We ran r2SCAN+rVV10 on a free-standing (-101) film of 8 cation layers cut from monoclinic (P21/c) HfO2 (with 3 H2O taken up on each face per 35 Å² cell) (remark: the same calculation in HSE06 missed its lab check; sensitive to the arrangement of H; the k-mesh can miss a band edge) and found that its E_vac − E_VBM(bulk) averaged over both surfaces is 6.30 eV.
We ran ωB97M-V/SMD//B3LYP-D4 on the aqueous SiF3-SiH3 + H2O reaction assisted by NH3 (Si–Si cleavage in a cluster model of silicon) (3 additional explicit water molecules, 1 M etchant, associative mechanism) (remark: this method missed its lab check) and found that its electronic complexation energy (reactant complex minus separated reactants) is -30.4 kJ mol⁻¹, its relative electronic energy of TS1 (Si–O formation and 2 H transfers, separated reactants taken as zero) is -31.2 kJ mol⁻¹, its electronic energy of formation of the first intermediate (adduct) from the isolated reactants is -103.9 kJ mol⁻¹, its electronic energy of TS2 (Si–Si bond cleavage) relative to separated reactants is -17.2 kJ mol⁻¹, its ΔE_elec of INT2 (bond broken, new group on the center) vs. separated reactants is -28.9 kJ mol⁻¹ and its electronic energy change from the separate reactants to transition state 3 (2 hydrogen transfers) is -9.3 kJ mol⁻¹.
When a Ga atom (bonded to 5 O; 3.46 Å from the defect) at an O vacancy with one H 2.4 Å away (charge -1; as H on metal; the missing O was bonded to 1 In, 1 Ga and 2 Zn; the metals nearest to the vacant site are In at 1.7 Å, In at 1.9 Å, Ga at 2.5 Å, In at 2.5 Å and In at 3.4 Å) in a-InGaZnO (In:Ga:Zn = 3:2:1) is calculated with HSE06 on r2SCAN geometries (remark: such values missed their lab check; a learned potential made the glass; it may ionize in a larger cell; metals trap two of the electrons, and in HSE06 such forms are almost never as stable as charge +1), the nuclear quadrupole coupling constant C_Q of ⁷¹Ga is 14.3 MHz.
When the reaction Hf(NH3)F* → Hf(NH3)* + F* on Hf/N-terminated HfN(100) is calculated with harmonic transition-state theory on rev-vdW-DF2 (remark: this method missed its lab check on barriers), the log10(kf/s⁻¹) at 200 °C is 0.3, the log10(kf/s⁻¹) at 300 °C is 2.3, the log10(kf/s⁻¹) at 400 °C is 3.8 and the log10(k_rev/s⁻¹) at 300 °C, per site at unit coverages is 7.6.